DFT results

Crystal & System & Functional & Remark & s-orbital spin population in the atom's PAW sphere [electrons] & Atomic p spin population (PAW sphere) [electrons] & on-site d spin population (PAW sphere) [electrons] \\
\hline
low-density non-crystalline InGaZnO$_{4}$ (mass density 5.53 g/cm³) & In atom (neighbours O at 2.06, 2.13, 2.17, 2.23, 2.24 and 2.34 Å; nearest metal Ga at 2.84 Å; 5.05 Å from the defect) at an O vacancy holding one H (charge 0; as H on metal; the missing O was bonded to 1 In, 1 Ga and 1 Zn; nearest metals Zn at 1.8 Å, In at 2.4 Å, Ga at 2.8 Å, In at 3.2 Å and Zn at 3.4 Å) & r2SCAN & a learned potential made the glass; it may ionize in a larger cell; this form is never the stable one in HSE06 & 0.003 & 0.000 & 0.000 \\